DFT results

Formula, System, Theory, Remark, Reaction enthalpy at 298 K [eV]
reaction Rh(hfac)(CO)2(g) + 17/2 H2(g) → Rh(s) + 4 CO(g) + 3 CH4(g) + 6 HF(g), hfac: hexafluoroacetylacetonate, ωB97M(2) with measured sublimation enthalpies, the same calculation in ωB97M-V missed its lab check, -4.33